## GaCu₂ScO₄ [P-3m1, #164]
PBE results
formation enthalpy: -1.82 eV/atom